Calculated properties

## ZrRhCoAl (F-43m)
PET-OMat-S (machine-learned potential) results
remark: not the ground state
lowest optical phonon at the zone centre (negative if imaginary): 169.0 cm⁻¹